First-principles data

When the isolated neutral S–I diatomic system (lowest electronic state found, the interaction energy over the bare nuclei's repulsion) is calculated with scalar-relativistic r2SCAN (remark: not checked against measurements), the φ(r = 0.25 Å) is 0.182, the φ(r = 0.3 Å) is 0.145, the φ(r = 0.35 Å) is 0.115, the φ(r = 0.4 Å) is 0.0926, the φ(r = 0.45 Å) is 0.0757 and the φ(r = 0.5 Å) is 0.0631.
We ran scalar-relativistic r2SCAN on the isolated neutral Kr–In diatomic system (lowest electronic state found, the interaction energy over the bare nuclei's repulsion) (remark: not checked against measurements) and found that its φ(r = 3.5 Å) is -2.23e-06.
We ran scalar-relativistic r2SCAN on the isolated neutral Ti–Rh diatomic system (lowest electronic state found, the interaction energy over the bare nuclei's repulsion) (remark: not checked against measurements) and found that its φ(r = 0.6 Å) is 0.0401, its φ(r = 0.7 Å) is 0.0261 and its φ(r = 0.8 Å) is 0.0168.
When the isolated neutral Ga–Rb diatomic system (lowest electronic state found, the interaction energy over the bare nuclei's repulsion) is calculated with scalar-relativistic r2SCAN (remark: not checked against measurements), the φ(r = 2 Å) is 0.000412, the φ(r = 2.2 Å) is 0.000202, the φ(r = 2.4 Å) is 7.27e-05, the φ(r = 2.6 Å) is -4.61e-06 and the φ(r = 2.8 Å) is -4.57e-05.
We ran scalar-relativistic r2SCAN on the isolated neutral Rh–Au diatomic system (lowest electronic state found, the interaction energy over the bare nuclei's repulsion) (remark: not checked against measurements) and found that its φ(r = 1.5 Å) is 0.000800, its φ(r = 1.6 Å) is 0.000519, its φ(r = 1.8 Å) is 0.000177, its φ(r = 2 Å) is 4.59e-06, its φ(r = 2.2 Å) is -8.06e-05 and its φ(r = 2.4 Å) is -0.000116.
When the isolated neutral K–As diatomic system (lowest electronic state found, the interaction energy over the bare nuclei's repulsion) is calculated with scalar-relativistic r2SCAN (remark: not checked against measurements), the φ(r = 1.1 Å) is 0.00903, the φ(r = 1.2 Å) is 0.00650, the φ(r = 1.3 Å) is 0.00466, the φ(r = 1.4 Å) is 0.00335, the φ(r = 1.5 Å) is 0.00242 and the φ(r = 1.6 Å) is 0.00176.
We ran scalar-relativistic r2SCAN on an isolated pair of neutral Sc and Re atoms (lowest electronic state found, the interaction energy over the bare nuclei's repulsion) (remark: not checked against measurements; lacks spin-orbit coupling, which matters here) and found that its φ(r = 1.6 Å) is 0.000195, its φ(r = 1.8 Å) is -9.12e-05 and its φ(r = 2 Å) is -0.000221.
We ran scalar-relativistic r2SCAN on the isolated neutral Zr–Tc diatomic system (lowest electronic state found, the interaction energy over the bare nuclei's repulsion) (remark: not checked against measurements) and found that its φ(r = 0.7 Å) is 0.0237, its φ(r = 0.8 Å) is 0.0164 and its φ(r = 0.9 Å) is 0.0110.